| compound | system | theory | remark | thermochemical threshold Eth(0 K) [eV] |
|---|---|---|---|---|
| gas-phase dissociative electron attachment e⁻ + Si(OMe)3(acac) → Si(OMe)2(acac) + OCH3⁻ | acac: acetylacetonato | B2GP-PLYP-D3(BJ)//ωB97X-D3(BJ) | not checked against measurements | 1.56 |
| gas-phase dissociative ionization e⁻ + PdCpH → PdCp⁺ + H + 2 e⁻ | - | r²SCAN-D4//ωB97X-D3(BJ) | not checked against measurements | 9.34 |